DFT results

HSE06 on r2SCAN geometries gives a recoiling O atom in HfO2 (monoclinic baddeleyite structure, axes a < b < c, β = 99°, bonded to 3 Hf, 192-atom cell at 0 K, kicked along [0.28 -0.91 -1], 45° from pointing at a bonded neighbour, on a line that passes 0.3 Å from the O atom 2.5 Å ahead, one trajectory after a recoil of 39.1 eV) (remark: not checked against measurements) a stored defect energy after relaxation of 5.21 eV.